Mo$_4$V [#12] by MS-PBEl → calculated band gap 0.00 eV